Calculated properties

Crystal & Space group & System & Method & Remark & Result \\
\hline
LaPt5 & P6/mmm & +0.8% uniaxial strain along [1-100] & LDA & doubtful & density of electronic states g(E) within roughly 0.2 eV on either side of the Fermi level 0.737 states/eV per atom \\
I1 Nb1 P1 & P$\bar{6}$m2 & on the lattice of NbPBr & r2SCAN+rVV10 & - & density of electronic states g(E) within roughly 0.2 eV on either side of the Fermi level 0.335 states/eV per atom \\
FePt2Ni3 & P4/mmm & +2% biaxial strain in the (001) plane, other dimensions held & PBEsol & - & mean nearest-neighbour (NN) spacing 2.561 angstrom; minimum distance from Pt to its nearest neighbors 2.625 angstrom; maximum first-shell bond length around platinum 2.688 angstrom \\
Al3 O6 Y1 & R3 & -1.2% uniaxial strain along [0001] & MACE-MPA-0 (machine-learned potential) & - & frequency of the lowest Γ-point optical mode (negative values denote imaginary frequencies) 156.9 cm^-1 \\
Au1 Cd1 Lu6 & Pm$\bar{3}$ & at 4 GPa & PBEsol & - & calculated band gap 0.00 eV \\
ordered Sc$_{0.5}$In$_{0.5}$N & P4/mmm & - & SevenNet-l3i5 (machine-learned potential) & without LO-TO splitting & maximum zone-center phonon frequency (no LO-TO splitting) 472 cm^-1 \\
Se5 V2 & I4/mmm & - & PBEsol & - & unit-cell parameter a 6.386 angstrom; cell parameter along the c axis 11.48 angstrom; D$_{calc}$ 3.523 g/cc; mean nearest-neighbour (NN) spacing 2.303 angstrom; minimum pair distance r$_{min}$ around V sites 2.252 angstrom \\
cubic NbN & - & - & WC & - & average band velocity magnitude at E$_F$ 8.667 10⁵ m/s \\
ordered AlAs$_{0.5}$Sb$_{0.5}$ & R3m & - & PBE & - & frequency of the lowest Γ-point optical mode (negative values denote imaginary frequencies) 59.94 cm^-1 \\
Al2 Ru1 & I4/mmm & at 4 GPa & PBE & - & frequency of the lowest Γ-point optical mode (negative values denote imaginary frequencies) 257.3 cm^-1 \\
Cs1 La1 O6 Zr2 & Amm2 & - & r²SCAN & - & harmonic average of the effective mass of holes over crystal directions 1.408 m_e \\
Mg4CuGaO6 & P2/m & at 4 GPa & PBEsol & doubtful & harmonic average of the effective mass of holes over crystal directions 3.016 m_e \\